Calculated properties

compound; space group; system; method; remark; result
PtIn2; Fm-3m; -; optB88-vdW; -; density of states within about 0.4 eV of the Fermi level 0.391 states/eV per atom
Y3CuGeS7; P63; Cl substituting for S (site 2 of 3), 1 in 28; DFT (PBEsol); -; substitution energy 0.59 eV
MgScRhZn; F-43m; (110) slab, 4.5-Å-thick slab; DFT (PBEsol); -; surface energy 1.24 J/m²
GaAl5As5Sb; P3m1; Se on the Sb site, sublattice concentration 1/4; DFT (PBEsol); doubtful; substitution energy -0.79 eV
Nb2C; P-3m1; Bi substituting for Nb, 1 in 18; MS-PBEl; -; density of states within about 0.4 eV of the Fermi level 0.396 states/eV per atom
KVS2O8; R-3; neutral S vacancy, 36-atom cell; DFT (PBEsol); -; calculated gap between filled and empty levels 0.000 eV
Y2SSe2; C2/m; -; GW (G₀W₀@r2SCAN); -; calculated band gap 2.70 eV
Ba2Cu6P3; P-62m; -; r2SCAN meta-GGA; -; density of states within about 0.4 eV of the Fermi level 0.226 states/eV per atom
Sr2AlNbO6; Fm-3m; -; HSE06 hybrid DFT; -; "calculated widest gap near the Fermi level 4.514 eV; calculated gap between filled and empty levels 4.514 eV"
Ca3LaAl8; R3m; neutral Ca vacancy (next to 12 Al, 1 Ca and 3 La), supercell of 48 atoms; DFT (PBEsol); -; density of states within about 0.4 eV of the Fermi level 0.533 states/eV per atom
La2AuIn8; P4/mmm; Pd on the Au site, sublattice concentration 1/4; OFR2; -; density of states within about 0.4 eV of the Fermi level 0.451 states/eV per atom
La2Zr2O5Te2; I4/mmm; (101) slab, 4.1-Å-thick slab; HISS; -; calculated band gap 1.63 eV